crystal, space group, case, theory, remark, result
tantalum nitride, "P-6m2, No. 187", "Br_i migration, Br on the N site with that atom kicked out in the ground state, along the fastest diffusion direction, [001], at 1 bar Br2, assuming a dilute solution and no compound formation", PBEsol + harmonic transition-state theory on rescaled r2SCAN geometries and vibrations, "not checked against measurements; the small cell strains the interstitial, raising its energy; the small cell strains the saddle, raising its energy; a lower path may have been missed; reaching this path from the most stable site may cost more", log10 permeability in atoms/(m·s) at 100 °C -208.2; log10 permeability in atoms/(m·s) at 400 °C -107.9; log10 permeability in atoms/(m·s) at 800 °C -61.4
Mo3Si, Pm-3n, "P migration by the interstitial mechanism, under 1 bar of P2, as if the solution stayed dilute and no compound formed", r2SCAN + harmonic transition-state theory, not checked against measurements, log10 permeability in atoms/(m·s) at 100 °C -45.1; log10 permeability in atoms/(m·s) at 400 °C -17.2; log10 permeability in atoms/(m·s) at 800 °C -4.3
niobium trialuminide, "I4/mmm, No. 139", "P_i migration, parallel to the (001) plane, where diffusion is fastest, p(P2) = 1 bar, dilute limit, compound formation neglected", r2SCAN+rVV10 + harmonic transition-state theory on rescaled r2SCAN geometries and vibrations, not checked against measurements, log10 permeability in atoms/(m·s) at 100 °C -33.2; log10 permeability in atoms/(m·s) at 400 °C -10.5; log10 permeability in atoms/(m·s) at 800 °C 0.2
vanadium aluminum carbide, "P6_3/mmc, No. 194", "N_i migration, parallel to the (001) plane, where diffusion is fastest, p(N2) = 1 bar, dilute limit, compound formation neglected", r2SCAN+rVV10 + harmonic transition-state theory on rescaled r2SCAN geometries and vibrations, "not checked against measurements; one saddle of the network is mostly a move of host atoms, with an assumed prefactor; beyond the dilute limit, so only a formal value", log10 permeability in atoms/(m·s) at 100 °C 2.3; log10 permeability in atoms/(m·s) at 400 °C 9.2; log10 permeability in atoms/(m·s) at 800 °C 12.5
dinickel silicide, "Pnma, No. 62", "He_i migration, at 1 bar He, parallel to [010] (fastest direction), dilute-solution model ignoring compound formation", r2SCAN + harmonic transition-state theory, not checked against measurements; an unconverged hop may be higher, log10 permeability in atoms/(m·s) at 100 °C -54.4; log10 permeability in atoms/(m·s) at 400 °C -23.0; log10 permeability in atoms/(m·s) at 800 °C -8.4
trinickel aluminide, "Pm-3m, No. 221", "N_i migration, P_N2 = 1 bar, hypothetical dilute solution with compound formation suppressed", r2SCAN + harmonic transition-state theory, "not checked against measurements; run without spin, though r2SCAN would give the crystal moments; beyond the dilute limit, so only a formal value", log10 permeability in atoms/(m·s) at 100 °C -9.2
TaC, Fm-3m, "I migration by the interstitial mechanism, at rest I takes a site of C and pushes that atom out, under 1 bar each of HI and H2, as if the solution stayed dilute and no compound formed", r2SCAN + harmonic transition-state theory, "not checked against measurements; the small cell strains the interstitial, raising its energy; the small cell strains the saddle, raising its energy; a lower path may have been missed", log10 permeability in atoms/(m·s) at 100 °C -248.6; log10 permeability in atoms/(m·s) at 400 °C -130.3; log10 permeability in atoms/(m·s) at 800 °C -75.4